Task: estimate the r2SCAN result for a Zn atom (bonded to 4 O; 2.44 Å from the defect) at an O vacancy (charge +2; the missing O was bonded to 1 In, 1 Ga and 2 Zn; nearest metals In at 2.3 Å, Zn at 2.4 Å, Zn at 2.5 Å, Ga at 3.1 Å and Zn at 3.2 Å) in amorphous In-Ga-Zn oxide (In:Ga:Zn = 4:1:1) (remark: not checked against measurements; a learned potential made the glass; includes a lasting rearrangement of the glass; without the cell's charged background, about 0.2 eV higher per unit of positive charge; with the core hole its sign may differ).
Answer: initial-state Zn 1s binding-energy shift (relative to its element's mean in the defect-free film) 0.46 eV and initial-state Zn 1s binding-energy shift (relative to the same atom without the defect) 0.04 eV

Task: estimate the HSE06 on r2SCAN geometries result for a Zn atom (bonded to 4 O; 2.82 Å from the defect) at an O vacancy (charge +2; the missing O was bonded to 3 In; nearest metals In at 2.2 Å, In at 2.5 Å, Ga at 2.7 Å, Zn at 2.7 Å and Zn at 2.8 Å) in amorphous In-Ga-Zn-O (In:Ga:Zn = 2:1:1) (remark: such values missed their lab check; a learned potential made the glass; includes a lasting rearrangement of the glass).
Answer: quadrupole coupling C_Q of ⁶⁷Zn 25.7 MHz

Q: What does r2SCAN+rVV10//rev-vdW-DF2 give for Mo(CH3NCH2)(N(CH3)2)3 adsorbed on Si-terminated hexagonal MoSi2(10-11) (remark: the same calculation in rev-vdW-DF2 missed its lab check; some starts fell apart, so it may be short-lived)?
A: The formation energy (against Mo(s), CH4(g), NH3(g) and H2(g)) is 7.29 eV.

Task: estimate the ωB97M(2) with measured sublimation enthalpies and rev-vdW-DF2's formation energy of the solid result for the reaction 2 Ru(dmbd)(CO)3(g) + Si3H8(g) → Ru2Si3(s) + 6 C2H2(g) + 6 CO(g) + 8 H2(g) (dmbd: 2,3-dimethylbutadiene) (remark: the same calculation in ωB97M-V missed its lab check).
Answer: reaction enthalpy at 298 K 14.42 eV

Q: What does scalar-relativistic PBE0 give for a neutral Rb atom interacting with a neutral Pd atom in vacuum (lowest state found, referenced to the free atoms) (remark: not checked against measurements)?
A: The interaction energy (0.3 Å apart) is 10234.2 eV, the interaction energy (0.35 Å apart) is 6929.4 eV, the interaction energy (0.4 Å apart) is 4925.9 eV, the interaction energy (0.45 Å apart) is 3467.3 eV, the interaction energy (0.5 Å apart) is 2489.8 eV and the interaction energy (0.6 Å apart) is 1395.7 eV.

Task: estimate the ωB97M-V/C-PCM//B3LYP-D4 result for Si–O bond cleavage in SiF3-OGe(OH)3, a cluster model of oxidized SiGe, via acidic hydrolysis with H3O⁺ in aqueous solution (explicit solvation by 3 further H2O, 1 mol dm⁻³ etchant, by an associative mechanism) (remark: this method missed its lab check; probably too high, as the hydronium must stay beside the bond).
Answer: Gibbs energy barrier at 25 °C (largest rise from the reactants or any minimum reached first) 80.0 kJ/mol and log10 of the Eyring rate per bond in s⁻¹ (25 °C, 1 mol/L of etchant) -1.2

Task: estimate the PBEsol result for (Dy, Ta) co-doped rutile TiO2 with 1 Dy and 1 Ta on Ti sites in 8 formula units (stress-free Cm structure, most stable atomic arrangement found, ideal rutile cell setting (a ≤ b)) (remark: the same calculation in r2SCAN+rVV10 missed its lab check; the cell is polar, so this may be a frozen ferroelectric's response; undoped rutile TiO2 comes out much too soft).
Answer: soft-mode frequency along a 17 cm-1, soft-mode frequency along b 17 cm-1, soft-mode frequency along c 83 cm-1, soft-mode share of the ionic permittivity along a 0.50, soft-mode share of the ionic permittivity along b 0.50 and soft-mode share of the ionic permittivity along c 0.41

Q: What does harmonic transition-state theory on rev-vdW-DF2 give for the surface reaction NH2NH_ads → NH2N_ads + H_ads on single-crystal Ru(10-11) (remark: this method missed its lab check on barriers)?
A: The log10 of the forward rate constant in s⁻¹ (200 °C) is 2.3, the log10 of the forward rate constant in s⁻¹ (300 °C) is 4.4, the log10 of the forward rate constant in s⁻¹ (400 °C) is 5.9 and the log10 of the backward rate constant in s⁻¹ (300 °C, per site at unit coverages) is 0.8.

Q: What does optB88-vdW//rev-vdW-DF2 give for BH3 on F/Ir(111) at an F precoverage of 7.8 atoms/nm² (periodic surface cell of 1.03 square nanometres) (remark: the same calculation in rev-vdW-DF2 missed its lab check on clean surfaces)?
A: The adsorption energy (negative if bound) is -2.65 eV and the change in adsorption energy from the clean surface (positive if weaker) is -0.16 eV.

Q: What does transition-state theory on rev-vdW-DF2//r2SCAN+rVV10 give for (diethylamino)trimethylsilane adsorbed on amorphous SiO2 with 4.1×10¹⁴ OH/cm² (1.45 nm² periodic slab, gas held at 10 Pa) (remark: not checked against measurements; one patch of a glass that a learned potential made; the slab has a lower form)?
A: The log10 of the equilibrium fractional coverage by the intact molecule, ignoring reactions (250 °C) is -5.8.

Task: estimate the harmonic transition-state theory on r2SCAN+rVV10//rev-vdW-DF2 result for the elementary step Ti(N(CH3)2)2Cl2* + AlCl3* → Ti(N(CH3)2)2Cl* + AlCl4* over the Al-terminated (110) surface of γ-TiAl (remark: the same calculation in rev-vdW-DF2 missed its lab check on barriers; the slab's lower magnetic state isn't used; further bonds break past the saddle).
Answer: log10 of the forward rate constant in s⁻¹ (200 °C, per site at unit coverages) 1.6, log10 of the forward rate constant in s⁻¹ (300 °C, per site at unit coverages) 3.5, log10 of the forward rate constant in s⁻¹ (400 °C, per site at unit coverages) 4.9 and log10 of the backward rate constant in s⁻¹ (300 °C, per site at unit coverages) 6.7

Q: What does ωB97M-V//ωB97X-D3(BJ) give for the gas-phase dissociative electron attachment e⁻ + Nb(OEt) → Nb + OEt⁻ (remark: not checked against measurements)?
A: The thermochemical threshold energy at 0 K is 2.57 eV.